Computed values

| Formula | Space group | Case | Functional | Remark | W_sep(with Ir) − W_sep(pure) per Ir atom for rigid cleavage [eV] | Maximum traction under rigid separation (estimated at the r2SCAN peak-traction opening) [GPa] | Relative change in maximum cleavage stress with respect to the pristine crystal, estimated at the separation where the r²SCAN traction peaks [%] |
|---|---|---|---|---|---|---|---|
| Ru | P63/mmc | cleavage through a sheet of Ir on Ru sites in the (0001) plane, 3.95 Ir per nm² or 1 per 4 primitive cells of the plane, neutral cell, cut between atomic planes 2.13 Å apart | RPBE on rescaled r2SCAN geometries | not checked against measurements | -0.26 | 34.6 | -0.8 |